Calculated properties

Crystal	Symmetry	Case	Theory	Remark	Critical defect concentration for a 10% drop in κ_L at 300 K [cm⁻³]	Critical defect concentration for a 50% drop in κ_L at 300 K [cm⁻³]
4H-SiC	#186	Ga_Si, 4H polytype, Si(h) site, q = -1, no phonon-carrier scattering, directionally averaged	r2SCAN + T-matrix and Boltzmann transport	this method missed its lab check on dopants that give free carriers; the defect's scattering is probably a little low	4.5e+18	1e+20